Task: estimate the r2SCAN+rVV10 and r2SCAN result for BaHgS$_2$ (space group Pmc2$_1$).
Answer: maximum thickness-shear electromechanical coupling coefficient k² 7.1 %, maximum effective transverse piezoelectric coefficient e$_{31}$,f 0.46 C/m² and energy-harvesting figure of merit FOM_max 1.4 GPa